At the PBE level, rhombohedral Y3Sc3InN7 in R3m (ε_[0001] = +3%, uniaxial) shows a hole mass (harmonic mean over directions) of 0.428 m_e, an energy relative to the unstrained cell of 11.37 meV/atom and a uniaxial stress, positive in tension of 9.495 GPa.
According to MACE-MPA-0 (machine-learned potential), tetragonal Sr5OSe4 in I4/mmm has a volume of 29.0 Å³ per atom.
According to PBE, hexagonal GaSe in P63/mmc ((11-20) biaxial strain, ε∥ = +3%, ε⊥ = 0) has a density of states within about 0.2 eV of the Fermi level of 0.321 states/eV per atom, an energy relative to the unstrained cell of 15.64 meV/atom and a mean in-plane stress, positive in tension of 3.784 GPa.
At the PBE level, NbRuNiSi2 in I-4m2 (on the lattice of ZrRuNiSi2) shows a resistivity times mean free path, ρλ (along c) of 8.630 10⁻¹⁶ Ω m².
According to MACE-MPA-0 (machine-learned potential), Cd2SnGeO6 in R3 has a formation energy of -1.52 eV per atom.
According to PET-MAD-S 1.6 (machine-learned potential), hexagonal Mg2LaTe3F in P-6m2 has a formation energy of -1.92 eV per atom.
According to r²SCAN, orthorhombic FeHf2NbO8 in Cmm2 has a formation energy of -3.13 eV per atom.
At the PET-OMAD-S (machine-learned potential) level, NbW2Mo2Si10 in Fmmm (+1.6% biaxial strain in the (100) plane) shows a volume of 13.9 Å³ per atom.
According to PBEsol, cubic CdHg3Te4 in P-43m has a formation energy of -0.20 eV per atom.
At the PBE level, tetragonal La2Co2O3Se2 in I4/mmm (AFM, alternating (101) planes) (remark: doubtful: it includes the strain energy of another functional's geometry) shows an energy relative to the ferromagnetic start of 43.82 meV per Co atom.
According to revPBE+SOC, a two-dimensional (2D) nanosheet of InTe (in-plane uniaxial ε = +0.5%, ⊥ shortest lattice translation) has an ionization energy of 5.19 eV.
According to HSE06, Zn2SSe in P3m1 (at 3 GPa) has a calculated band gap of 2.62 eV.
At the AM05 level, Ca2Cu6P5 in I4/mmm (+1% biaxial strain in the (001) plane) shows a density of states within about 0.4 eV of the Fermi level of 0.206 states/eV per atom.
According to r²SCAN, monoclinic SnSi2O6 in C2 (pressurized to 1.5 GPa) has a lattice constant a of 9.077 Å, a lattice constant b of 4.755 Å, a lattice constant c of 5.614 Å, a density of 3.713 g/cm³, a mean distance to the nearest neighbour of 1.651 Å and a shortest distance from Si to its first shell of neighbours of 1.610 Å.
According to HSE06@PBE, tetragonal LaYAl2O6 in I-42m (ε_[100] = -2.4%, uniaxial) has a calculated band gap of 5.29 eV.
At the PET-OMat-S (machine-learned potential) level, orthorhombic PdAuBi8 in C222 shows a volume of 29.5 Å³ per atom.
According to PBEsol, CdHgSeTe in Pmm2 has a volume of 31.5 Å³ per atom.
At the SevenNet-l3i5 (machine-learned potential) level, trigonal MgGe2SiO5 in P3m1 (remark: doubtful: it includes the strain energy of another functional's geometry) shows a formation energy of -1.48 eV per atom.
According to LDA, WVSeTe3 in P3m1 (+2.4% biaxial strain in the (0001) plane) has a density of states within about 0.2 eV of the Fermi level of 0.364 states/eV per atom, a spin polarisation near the Fermi level of -16.77 % and a largest spin moment on one atom of 0.707 μB.
According to PBE, trigonal CaLa2Sc in P-3m1 has a density of states within about 0.2 eV of the Fermi level of 1.456 states/eV per atom and a mean Fermi velocity of 1.876 10⁵ m/s.
At the HSE06@PBE level, orthorhombic SiSe2 ((100)-plane biaxial strain: +3%) shows a calculated band gap of 2.66 eV. Experimentally, unstrained SiSe2 (phase not stated) has a band gap of 2.4 eV.
At the MACE-MPA-0 (machine-learned potential) level, trigonal MnZnTe2 in P-3m1 shows an elastic constant C44 of 8.26 GPa, a Poisson's ratio (Hill average) of 0.400, a longitudinal speed of sound in a polycrystal of 3.127 km/s, a transverse speed of sound in a polycrystal of 1.277 km/s and an elastic Debye temperature of 148.0 K.
According to PBE, tetragonal InSc2AlN4 in P-4m2 (remark: doubtful) has a hole mass (harmonic mean over directions) of 6.748 m_e.
According to PW91, monoclinic ZrPtAs2Cl2 in P2/m (pressurized to 6 GPa) has a calculated band gap of 0.00 eV.